At the r²SCAN level, Mo on Hf's site in monoclinic HfO2 in P21/c (net spin 0 μB at charge +2 and 1 μB at charge +1) (remark: the host also self-traps holes; such energies were too low in their lab check) shows a classical (Franck-Condon) emission energy for radiative hole capture at charge +1 of 0.63 eV and a vertical absorption energy for exciting a valence band electron to the defect at charge +2 of 2.29 eV. At the DD-r²SCAN level, a nickel-for-silicon substitution (NiSi) in zinc-blende Si₀.₅Ge₀.₅ (ordered alloy, total magnetic moment 2 μB for q = 0 and 1 μB for q = -1) (remark: the same atoms are lower as another defect; the spin is unsure; such values missed their lab check) shows an E_em for electron capture at q = 0 (vertical, if radiative) of 0.59 eV, a vertical electron photoionization energy of the defect in charge state -1 of 0.80 eV, a classical (Franck-Condon) emission energy for radiative hole capture at charge -1 of 0.30 eV and a vertical absorption energy for exciting a valence band electron to the defect at charge 0 of 0.51 eV. According to r²SCAN, antisite nitrogen on the silicon sublattice (NSi) in beta-Si₃N₄ in P6₃/m (total spin moment of 1 μB in the +2 charge state and 0 μB in the +1 charge state) (remark: a lower electronic state was found; one charge would lose its carrier to a band; such energies were too low in their lab check) has an E_em for electron capture at q = +2 (vertical, if radiative) of 3.99 eV and a vertical absorption energy for exciting a valence band electron to the defect at charge +2 of 1.00 eV. At the HSE06 level, an oxygen-for-phosphorus substitution (OP) in cubic InP in F-43m (total spin moment of 0 μB in the +1 charge state and 1 μB in the 0 charge state) (remark: such energies were too low in their lab check) shows an E_em for electron capture at q = +1 (vertical, if radiative) of 0.09 eV, a vertical electron photoionization energy of the defect in charge state 0 of 0.33 eV, a classical (Franck-Condon) emission energy for radiative hole capture at charge 0 of 1.02 eV and a vertical absorption energy for exciting a valence band electron to the defect at charge +1 of 1.26 eV. According to r²SCAN, a rhodium-for-zirconium substitution (RhZr) in monoclinic ZrO₂ in P2₁/c (total spin moment of 1 μB in the -2 charge state and 0 μB in the -3 charge state) (remark: one charge is never the lowest (negative U); the host also self-traps holes; such energies were too low in their lab check) has a classical (Franck-Condon) emission energy for radiative hole capture at charge -3 of 2.33 eV and a vertical absorption energy for exciting a valence band electron to the defect at charge -2 of 3.95 eV. According to HISS, a boron-for-silicon substitution (BSi) in alpha-quartz SiO₂ in P3₂21 (net magnetization 2 μB (q = +1), 1 μB (q = 0), metastable geometry for q = 0) (remark: the same atoms are lower as another defect; such values missed their lab check) has an E_em for electron capture at q = +1 (vertical, if radiative) of 6.27 eV and a vertical absorption energy for exciting a valence band electron to the defect at charge +1 of 2.70 eV. At the DD-r²SCAN level, a carbon-for-nitrogen substitution (CN) in wurtzite AlN (total spin moment of 1 μB in the +4 charge state and 0 μB in the +3 charge state) (remark: it has rearranged away from the named sites; one charge is never the lowest (negative U); a lower electronic state was found; an unsure charge correction; such values missed their lab check) shows an E_em for electron capture at q = +4 (vertical, if radiative) of 4.35 eV and a vertical absorption energy for exciting a valence band electron to the defect at charge +4 of 2.30 eV. According to HSE06, a phosphorus-for-oxygen substitution (PO) in α-Al₂O₃ (net magnetization 0 μB (q = +3), 1 μB (q = +2), metastable geometry for q = +3) (remark: it has rearranged away from the named sites; one charge is never the lowest (negative U); such energies were too low in their lab check) has an E_em for electron capture at q = +3 (vertical, if radiative) of 2.31 eV, a vertical electron photoionization energy of the defect in charge state +2 of 7.37 eV, a classical (Franck-Condon) emission energy for radiative hole capture at charge +2 of 0.74 eV and a vertical absorption energy for exciting a valence band electron to the defect at charge +3 of 5.80 eV. At the DD-r²SCAN level, F on C's site in 4H-SiC in P63mc (on the quasi-cubic site of C, net spin 0 μB at charge +3 and 1 μB at charge +2, in a metastable form at charge +3) (remark: one charge is never the lowest (negative U); such values missed their lab check) shows an E_em for electron capture at q = +3 (vertical, if radiative) of 1.77 eV, a vertical electron photoionization energy of the defect in charge state +2 of 3.03 eV, a classical (Franck-Condon) emission energy for radiative hole capture at charge +2 of 0.48 eV and a vertical absorption energy for exciting a valence band electron to the defect at charge +3 of 1.73 eV. At the DD-r²SCAN level, zinc at an interstitial site (Znᵢ) in diamond-cubic Ge (total spin moment of 1 μB in the +1 charge state and 0 μB in the 0 charge state) (remark: such values missed their lab check) shows an E_em for electron capture at q = +1 (vertical, if radiative) of 0.33 eV, a vertical electron photoionization energy of the defect in charge state 0 of 0.35 eV, a classical (Franck-Condon) emission energy for radiative hole capture at charge 0 of 0.35 eV and a vertical absorption energy for exciting a valence band electron to the defect at charge +1 of 0.37 eV. At the DD-r²SCAN level, a substitutional indium impurity adjacent to a substitutional gold impurity (InSi–AuSi) in diamond cubic Si in Fd-3m (total spin moment of 1 μB in the +1 charge state and 2 μB in the 0 charge state) (remark: the spin is unsure; such values missed their lab check) shows an E_em for electron capture at q = +1 (vertical, if radiative) of 0.89 eV, a vertical electron photoionization energy of the defect in charge state 0 of 1.01 eV, a classical (Franck-Condon) emission energy for radiative hole capture at charge 0 of 0.14 eV and a vertical absorption energy for exciting a valence band electron to the defect at charge +1 of 0.26 eV. According to DD-r²SCAN, a vacancy on the oxygen sublattice adjacent to a nitrogen-for-oxygen substitution (VO–NO) in InGaZnO₄ in P2/m (ordered cation sublattice, sites O(2 Ga + 2 Zn, d̄ = 2.03 Å) and O(3 In + 1 Zn, d̄ = 2.12 Å), M = 1 μB at q = +2 and 0 μB at q = +1, metastable state for q = +1) (remark: the pair isn't bound at some charges; such values missed their lab check) has an E_em for electron capture at q = +2 (vertical, if radiative) of 0.76 eV, a vertical electron photoionization energy of the defect in charge state +1 of 3.06 eV, a classical (Franck-Condon) emission energy for radiative hole capture at charge +1 of 1.03 eV and a vertical absorption energy for exciting a valence band electron to the defect at charge +2 of 3.32 eV. At the r²SCAN level, Cu on Hf's site in HfZrO4 in Pc (net spin 3 μB at charge +2 and 4 μB at charge +1, in a metastable form at charge +2) (remark: the same atoms are lower as another defect; may be a broken-symmetry spin state; one charge is never the lowest (negative U); the spin is unsure; one charge would lose its carrier to a band; such energies were too low in their lab check) shows an E_em for electron capture at q = +2 (vertical, if radiative) of 4.16 eV. At the HISS level, Li on Ga's site in β-Ga2O3 in C2/m (on the Ga site with 4 O neighbours at a mean 1.84 Å, net spin 2 μB at charge 0 and 1 μB at charge -1) (remark: the host also self-traps holes; such values missed their lab check) shows a classical (Franck-Condon) emission energy for radiative hole capture at charge -1 of 0.61 eV and a vertical absorption energy for exciting a valence band electron to the defect at charge 0 of 3.45 eV. According to DD-r²SCAN, a vacancy of Si in Si2N2O in Cmc21 (net spin 1 μB at charge -1 and 0 μB at charge -2, in a metastable form at charge -1) (remark: one charge is never the lowest (negative U); such values missed their lab check) has an E_em for electron capture at q = -1 (vertical, if radiative) of 3.65 eV, a vertical electron photoionization energy of the defect in charge state -2 of 6.04 eV, a classical (Franck-Condon) emission energy for radiative hole capture at charge -2 of 2.01 eV and a vertical absorption energy for exciting a valence band electron to the defect at charge -1 of 4.40 eV. According to r²SCAN, a rhodium-for-gallium substitution (RhGa) in hexagonal GaN (total spin moment of 1 μB in the +1 charge state and 2 μB in the 0 charge state) (remark: such energies were too low in their lab check) has an E_em for electron capture at q = +1 (vertical, if radiative) of 0.74 eV, a vertical electron photoionization energy of the defect in charge state 0 of 1.79 eV, a classical (Franck-Condon) emission energy for radiative hole capture at charge 0 of 0.57 eV and a vertical absorption energy for exciting a valence band electron to the defect at charge +1 of 1.62 eV.